Computed values

r2SCAN+D4 run on Al2SeS [P63mc] finished: electron effective mass = 0.50 m_e
GGA-PBEsol run on GdY5 [Amm2] finished: formation energy = 0.00 eV/atom